Simulation summary

HSE06 gives an N vacancy in the near-interface region of Si$_3$N$_4$ on polar-face Al$_{0.25}$Ga$_{0.75}$N (2.3 Å into the amorphous Si3N4 from interface 2, the N face, (000-1), of Al0.25Ga0.75N against Si3N4, at a site bonded to 3 Si) (remark: one site in one model; a metastable level; a nearby site is lower; a lower state of another sort isn't counted; the defect moves or rebonds away from this site; not converged with the cell's size; this method missed its lab check; includes rebonding) a vertical charge transition level above the Al$_{0.25}$Ga$_{0.75}$N VBM (charge 0 → -1) of 4.59 eV, an E$_{rel}$ (q: 0 → -1, after the vertical transition) of 2.26 eV, a vertical charge transition level above the Al$_{0.25}$Ga$_{0.75}$N VBM (charge -1 → 0) of 1.23 eV, an E$_{rel}$ (q: -1 → 0, after the vertical transition) of 1.11 eV and a configuration-coordinate difference ΔQ between the 0 and -1 charge states of 10.9 amu^½ Å.
HSE06 predicts that oxygen vacancy near the Al$_2$O$_3$/Al$_{0.25}$Ga$_{0.75}$N(0001) interface (3.6 Å into the amorphous Al2O3 from interface 1, the Ga face, (0001), of Al0.25Ga0.75N against Al2O3, at a site bonded to 3 Al) (remark: one site in one model; a metastable level; includes a wider rearrangement of the stack; not converged with the cell's size; this method missed its lab check; includes rebonding) has a vertical charge transition level above the Al$_{0.25}$Ga$_{0.75}$N VBM (charge 0 → +1) of 1.25 eV, an E$_{rel}$ (q: 0 → +1, after the vertical transition) of 1.77 eV and a configuration-coordinate difference ΔQ between the +1 and 0 charge states of 11.4 amu^½ Å.